{"formula": "MnF3", "sg": "C2/c", "case": "magnetic moments in a 90° spiral", "xc": "vdW-DF-cx+U", "remark": "doubtful: it relaxed to a cell whose proportions differ from the given one's by over 8%", "largest on-site spin moment [Bohr magnetons]": 3.863, "ΔE vs. the calculation with initially parallel spins [meV per Mn atom]": 26.68, "experimental value": "MnF3 (monoclinic, C2/c): ordered moment 4 μB (for Mn, 4.2 K)"}
{"formula": "La2Mn2O5", "sg": "Pbam", "xc": "HSE", "largest on-site spin moment [Bohr magnetons]": 3.993}
{"formula": "orthorhombic perovskite ScVO3", "case": "uniaxially strained by +1% along [010]", "xc": "GGA-PBEsol", "largest on-site spin moment [Bohr magnetons]": 1.509, "E_strain [meV atom⁻¹]": 0.575, "axial stress under uniaxial loading (tensile positive) [GPa]": 1.819}
{"formula": "Ag2CoI4", "sg": "P-42m", "case": "parallel (FM) spin order", "xc": "TM", "largest on-site spin moment [Bohr magnetons]": 2.393}